Calculated properties

* C-type (bixbyite) In₂O₃(111) without adsorbates, surface In atom (bonded to 5 O, and to I of the adsorbate; 1.0 Å below the adsorbate-free surface's top heavy atom) beside reacted SiH2I2 (split into H2ISi (on O) and I (on In)), areal coverage of 0.56 per square nanometer: HSE06 ΔSCF on r2SCAN+rVV10 geometries (remark: its lab check passed, but had no case like this; other products may be lower) indium 3d5/2 core-electron binding energy shift (ΔCEBE) from the same level in the substrate 0.15 eV